Computed values

NH2/NH-terminated β-Si3N4(0001) (6.0 and 6.0 nm⁻², respectively), reaction N-GaEt2* + NH3 + NH3 → N-GaEt(NH2)* + C2H6 + NH3 (co-reactant's ligand exchange; following N-H* + GaEt3 → N-GaEt2* + C2H6; the grafted Ga is bonded to one N and one NH2 of the surface), periodic cell with a 1.50 nm² cross section | transition-state theory on r²SCAN+rVV10 (remark: this method missed its lab check on barriers) | log10 of the rate constant of crossing the barrier in s⁻¹ (from the adsorbed state, 100 °C): -11.4 | log10 of the rate constant of crossing the barrier in s⁻¹ (from the adsorbed state, 200 °C): -6.7 | log10 of the rate constant of crossing the barrier in s⁻¹ (from the adsorbed state, 300 °C): -3.7 | log10 of the rate constant of crossing the barrier in s⁻¹ (from the adsorbed state, 400 °C): -1.6
amorphous SiO2 with 4.1 OH per nm², reaction O-H* + O-VOCl2* → (O)2VOCl* + HCl (later ligand exchange; following O-H* + VOCl3 → O-VOCl2* + HCl; the grafted V is bonded to one O of the surface), 1.45 nm² cell | HSE06-D3(BJ)//r²SCAN+rVV10 (remark: r2SCAN+rVV10 missed its lab check on barriers; one patch of a glass that a learned potential made) | activation barrier (from the start of the path): 0.74 eV | reverse barrier (from the adsorbed products): 0.32 eV | overall barrier (largest rise from any state to a later one, desorption included): 0.75 eV
MoCl4 on Si-terminated Mo3Si(110) with 7.4 Cl atoms per nm² preadsorbed, simulation cell of 1.35 nm² in the surface plane | r²SCAN+rVV10//rev-vdW-DF2 (remark: the same calculation in rev-vdW-DF2 missed its lab check on clean surfaces; the layer rearranges into a higher form than its reference, and a lower one may exist; it may split as it lands) | change in adsorption energy from the clean surface (positive if weaker): 2.62 eV
zincblende boron phosphide, H incorporated on the P sublattice (H_P), defect charge +2, H in a relaxed off-site position, scattering by free carriers excluded, 1e20 defects per cm³ | HSE06 (partly with r²SCAN force constants) + T-matrix and Boltzmann transport (remark: the same calculation in r2SCAN missed its lab check on dopants that give free carriers; from a small supercell, whose images affect the defect strongly) | mean phonon-defect scattering rate from the force-constant change alone (1.5 THz): 0.40 ns⁻¹ | mean phonon-defect scattering rate from the force-constant change alone (2 THz): 1.4 ns⁻¹ | mean phonon-defect scattering rate from the force-constant change alone (3 THz): 16 ns⁻¹ | mean phonon-defect scattering rate from the force-constant change alone (4 THz): 110 ns⁻¹ | mean phonon-defect scattering rate from the force-constant change alone (6 THz): 200 ns⁻¹ | mean phonon-defect scattering rate from the force-constant change alone (8 THz): 200 ns⁻¹
single In atom on unsupported pristine trigonal-prismatic (1H) monolayer WSe2 at 4% equibiaxial tensile strain | RPBE on r²SCAN+rVV10 geometries (remark: the same calculation in r2SCAN+rVV10 missed its lab check) | binding energy (at its deepest site, against the free atom, positive if bound): 0.64 eV | energy relative to the free atom (at the transition state for passing through): 3.45 eV
atomic H adsorbed on Si-terminated IrSi(011) (axes b < a < c) precovered with 2.5 Cl per nm², simulation cell of 1.57 nm² in the surface plane | RPBE//rev-vdW-DF2 (remark: the same calculation in rev-vdW-DF2 missed its lab check on clean surfaces) | formation energy (against H2(g)): -0.31 eV | change in adsorption energy from the clean surface (positive if weaker): -0.08 eV
NiI2 adsorbate on a Ni/Si-terminated NiSi(010) slab (bulk axes b < a < c) | detailed balance with unit sticking on r²SCAN+rVV10//rev-vdW-DF2 (remark: the same calculation in rev-vdW-DF2 missed its lab check on binding energies) | log10 of the desorption rate constant in s⁻¹ (200 °C): -27.8 | log10 of the desorption rate constant in s⁻¹ (300 °C): -19.9 | log10 of the desorption rate constant in s⁻¹ (400 °C): -14.4
a free-standing (110) film of 6 cation layers cut from rutile (P42/mnm) GeO2, 2×1 cell, bare, doped with 1 Hf for Ge per 36 Å² cell, dopants in the outermost cation layer | r²SCAN+rVV10 (remark: not checked against measurements) | mean effective coordination number of Hf: 5.4 | mean bond length of Hf: 2.002 Å | mean Bader charge of Hf: 2.58 e | mean change in the bond vectors far from the dopants: 0.00 Å
HF-induced Ge-Ge bond breaking in GeH2(GeH3)-GeH3 (a germanium cluster model) in water, 1 additional explicit water molecule(s), etchant 1 mol/L, direct mechanism without adduct | PBE0-D3(BJ)/SMD//B3LYP-D4 (remark: this method missed its lab check; ωB97M-V's barriers for Ge and SiGe are far above those from measured etch rates) | Gibbs energy barrier at 25 °C (largest rise from the reactants or any minimum reached first): 199.4 kJ/mol | log10 of the Eyring rate per bond in s⁻¹ (25 °C, 1 mol/L of etchant): -22.1
H-covered Si(001)-2×1 with rebonded SB steps, reaction Ge2H6(g) + H* → GeH3* + GeH4(g) (exchange with a surface group; the molecule's Ge atom gives one of its own H atoms to the leaving group, and takes the surface's) at a surface Si atom that is rebonded to a step, 4.73 nm² cell | transition-state theory on RPBE//r²SCAN+rVV10 (remark: not checked against measurements) | log10 of the rate of crossing the barrier in s⁻¹ (from the gas at 1 Torr, per free site, 400 °C): -9.3 | log10 of the rate of crossing the barrier in s⁻¹ (from the gas at 1 Torr, per free site, 600 °C): -6.3 | log10 of the rate of crossing the barrier in s⁻¹ (from the gas at 1 Torr, per free site, 800 °C): -4.4 | log10 of the rate of crossing the barrier in s⁻¹ (from the gas at 1 Torr, per free site, 1000 °C): -3.1
MoF5* + SiI3* → MoF4* + SiFI3* on Mo/Si-terminated t-MoSi2(110) | r²SCAN+rVV10//rev-vdW-DF2 (remark: the same calculation in rev-vdW-DF2 missed its lab check; only an estimate, as no saddle converged; further bonds break past the saddle) | activation barrier from the separately adsorbed reactants: 0.79 eV
c-indium oxide, O–W defect pair (O_i–W_In), most stable configuration of each charge state | DD-r²SCAN (remark: not checked against measurements) | lowest principal value of the elastic dipole (positive if it expands the crystal) (charge +3, Fermi level at the valence band top): 4.6 eV | middle principal value of the elastic dipole (positive if it expands the crystal) (charge +3, Fermi level at the valence band top): 8.4 eV | highest principal value of the elastic dipole (positive if it expands the crystal) (charge +3, Fermi level at the valence band top): 11.2 eV
clean α-Al2O3(0001), surface Al atom (bonded to 3 O, and to Cl of the adsorbate; 0.4 Å above the adsorbate-free surface's top heavy atom) beside the adsorbed product of the step BCl3 → BCl2* + Cl*, surface coverage 0.73 nm⁻² | r²SCAN ΔSCF on r²SCAN+rVV10 geometries (remark: its lab check passed, but had no case like this; the product may have lower forms) | core-level Al 2p3/2 binding-energy shift (relative to the substrate's own line): 1.31 eV | initial-state part of the Al 2p3/2 shift (relative to the substrate's own line): 0.99 eV | final-state (screening) part of the Al 2p3/2 shift (relative to the substrate's own line): 0.32 eV
magnesium aluminate spinel (Fd-3m), vanadium incorporated on the Mg sublattice | G₀W₀@r²SCAN + r²SCAN relaxation energies (remark: less sure for a partly filled d or f shell; an unsure finite-size correction; the host's gap may be too narrow; not converged with the cell's size; not checked against measurements) | transition level above valence band (+3/+2): 2.22 eV
calcium fluoride (CaF2) (Fm-3m), O–O defect pair (O_F–O_F), most stable configuration of each charge state | r2SCAN (remark: not checked against measurements) | relaxation volume (charge 0): 2.7 Å³ | slope of the formation energy with tensile biaxial strain in the (001) plane (charge 0, minimum over orientations): -133 meV/% | slope of the formation energy with tensile biaxial strain in the (001) plane (charge 0, maximum over orientations): 34 meV/% | slope of the formation energy with tensile strain under uniaxial stress along [110] (charge 0, minimum over orientations): -73 meV/% | slope of the formation energy with tensile strain under uniaxial stress along [110] (charge 0, maximum over orientations): 9 meV/%
HZO (HfZrO4) (Pc), H–La defect pair (H_i–La_Hf), polar orthorhombic phase, Hf and Zr in alternate (001) planes, charge -1, spin 1/2, about C1 symmetry, nucleus: La with 8 O at 2.23 to 2.96 Å and 1 H at 2.46 Å, part of the defect, 3.43 Å from the atom with the most spin | HSE06 (remark: this charge is never the stable one) | net spin on the atom (in its Voronoi cell): 0.039 electrons | net p spin on the atom (in its PAW sphere): 0.002 electrons | net d spin on the atom (in its PAW sphere): 0.024 electrons | net f spin on the atom (in its PAW sphere): 0.009 electrons
2H-aluminum nitride, K incorporated on the Al sublattice (K_Al), charge -1, spin 1/2, about Cs symmetry, nucleus: Al with 4 N at 1.86 to 1.89 Å, 1.88 Å from the atom with the most spin, mean of 2 alike | DD-PBE0 on HSE06 geometries (remark: the isotropic part lacks core polarization) | isotropic ²⁷Al hyperfine coupling a: -27.5 MHz | axial ²⁷Al hyperfine coupling b (A∥ = a + 2b): 0.72 MHz
gas-phase protolysis Ti(CH3)2Cp2 + CH3OH → Ti(CH3O)(CH3)Cp2 + CH4 | ωB97X-D3(BJ) | activation entropy at 298 K and 1 bar (from separated reactants, singlet path): -187.2 J/(mol K) | zero-point contribution to the activation enthalpy (from separated reactants, singlet path): 1.0 kJ/mol
o-hafnium oxide (Pca21), H–Ta defect pair (H_i–Ta_Hf), charge -3, spin 1/2, about C1 symmetry, nucleus: O with 3 Hf at 2.04 to 2.61 Å and 1 Ta at 2.11 Å, 2.11 Å from the atom with the most spin | PBEsol on HSE06 geometries (remark: the electron may be partly the host's own; the sign means little, as η is near 1) | quadrupole coupling eQVzz/h of ¹⁷O: 1.45 MHz
monoclinic ZrO2 (P21/c), Pd on Zr's site, charge +2, spin 1, about C1 symmetry, nucleus: O with 3 Zr at 2.03 to 2.22 Å, 2.72 Å from the atom with the most spin | HSE06 (remark: a lower, rearranged state exists) | principal ¹⁷O hyperfine value (smallest in size): -0.26 MHz | principal ¹⁷O hyperfine value (middle in size): -0.99 MHz | principal ¹⁷O hyperfine value (largest in size): -15.0 MHz | core-polarization part of the isotropic ¹⁷O hyperfine coupling: 4.33 MHz
aqueous cleavage of the Si-O bond of SiH(SiH3)2-OH (a cluster model of silicon) by water (helped by H3PO4), 3 additional explicit water molecules, 1 M etchant, associative mechanism | PBE0-D3(BJ)/SMD//B3LYP-D4 (remark: this method missed its lab check; in ωB97M-V/SMD it lies below a neighboring minimum, so is no barrier from that side) | Gibbs energy of the second transition state relative to the separated reactants (Si-O breaks and H transfer, 25 °C): 63.7 kJ/mol
transition state of the gas-phase reaction CoCp2 + SiCl(OSiH3)3 → CoCpCl + Si(OSiH3)3(cyclo[CHCHCHCHCH]), quartet path; second reactant: a molecular model of a chloride; surface modeled: silica | ωB97X-D3(BJ) | Si-C distance (forming bond): 2.36 Å | Si-C Mayer bond order (forming bond): 0.44
transition state in the aqueous cleavage of the Ge-H bond of GeH2(GeH3)-H (a cluster model of germanium) by F⁻ with NH4⁺, 3 further explicit waters, etchant at 1 mol/L, its parts already together, direct path with no adduct; at this point: Ge-F forms, Ge-H breaks and H transfer | B3LYP-D4/C-PCM | Ge-H distance (bond to the leaving group): 1.957 Å | magnitude of the imaginary frequency: 638 cm-1 | Ge-F distance (forming bond): 1.984 Å | angle between the forming bond and the bond to the leaving group: 175 degrees
clean Ge(111)-2×2 with adatoms, reaction SiH3Cl(g) → SiH2Cl* + H* (dissociative adsorption; SiH2Cl goes to the Ge rest atom and H to the Ge adatom) at an adatom and the nearest rest atom (bare Ge and bare Ge), 1.66 nm² cell | RPBE//r²SCAN+rVV10 (remark: not checked against measurements) | adsorption energy before reaction (negative if bound): 0.19 eV | reaction energy (from the separated reactants to the product): 0.67 eV | reaction energy (from the separated reactants to the product, at the best site found): -0.31 eV
gaseous Mg(OMe)2, name: dimethoxomagnesium | binary-encounter-Bethe (BEB) theory on G0W0 levels//ωB97X-D3(BJ) (remark: not checked against measurements) | electron-impact ionization rate coefficient (Maxwellian electrons, kT = 2 eV): 3.7e-16 m³/s | electron-impact ionization rate coefficient (Maxwellian electrons, kT = 3 eV): 2.8e-15 m³/s | electron-impact ionization rate coefficient (Maxwellian electrons, kT = 5 eV): 1.8e-14 m³/s | electron-impact ionization rate coefficient (Maxwellian electrons, kT = 10 eV): 8.9e-14 m³/s
zinc-blende GaAs (F-43m), Te on As's site next to a vacancy of As, net spin 1 μB at charge +1 and 0 μB at charge 0 | DD-r²SCAN (remark: one charge is never the lowest (negative U)) | mass-weighted displacement ΔQ between the charge states (+1/0): 10.81 amu^½ Å | largest displacement of an atom between the charge states (+1/0): 0.90 Å
exchange reaction NbF5(g) + BBr3(g) → NbBrF4(g) + BBr2F(g) | r²SCAN-D4//ωB97X-D3(BJ) (remark: not checked against measurements) | reaction enthalpy at 298 K: -40.5 kJ/mol
vapor-phase SiCl2 insertion into a bond of RhH(CO)4 producing Rh(SiHCl2)(CO)4 | r²SCAN-D4//ωB97X-D3(BJ) (remark: the same calculation in ωB97M-V missed its lab check on transition metals' reaction enthalpies) | reaction enthalpy at 298 K: -203.8 kJ/mol
cubic Y2O3 (Ia-3), F on O's site, net spin 1 μB at charge 0 and 0 μB at charge -1, in a metastable form at charge 0 | r2SCAN (remark: it has rearranged away from the named sites; such values missed their lab check) | relaxation energy (charge 0, from the geometry of charge -1): 0.77 eV | Huang Rhys factor (charge 0, from the geometry of charge -1): 18 | effective phonon energy (charge 0, along the 0/-1 configuration coordinate): 34 meV | relaxation energy (charge -1, from the geometry of charge 0): 0.72 eV | Huang Rhys factor (charge -1, from the geometry of charge 0): 17 | effective phonon energy (charge -1, along the 0/-1 configuration coordinate): 33 meV
amorphous Ga-Zn oxide (Ga:Zn = 1:5), O atom (of a hydroxyl; neighbours Zn at 2.01 Å (which has 4 O), Zn at 2.04 Å (4 O), Zn at 2.24 Å (5 O); H at 0.987 Å; 0.99 Å from the defect) at interstitial H (charge -1; as a hydroxyl; nearest metals Zn at 2.3 Å, Zn at 2.3 Å, Ga at 2.4 Å, Zn at 2.4 Å and Zn at 2.6 Å) | HSE06 on r²SCAN geometries (remark: such values missed their lab check; a learned potential made the glass; it may ionize in a larger cell; metals trap two of the electrons, and in HSE06 such forms are almost never as stable as charge +1) | quadrupole coupling C_Q of ¹⁷O: -4.57 MHz | field-gradient asymmetry η: 0.85
reaction MoCp(CO)2(NO)* → MoCp(CO)2* + NO* on Mo(321) precovered with 10.8 H per nm², simulation cell of 1.67 nm² in the surface plane | optB88-vdW//rev-vdW-DF2 (remark: the same calculation in rev-vdW-DF2 missed its lab check on clean surfaces' barriers; a lower path, on which other bonds change too, may exist; the clean surface's value is doubtful) | energy of the transition state less that on the clean surface, both relative to the gas: 1.95 eV
TiSi (Pnma), S trapped at a vacancy of Ti, S next to 1 Si and 4 Ti, host Si displaced off the lattice sites | r2SCAN (remark: rough, from a coarse k-mesh) | relaxation volume: 3.2 Å³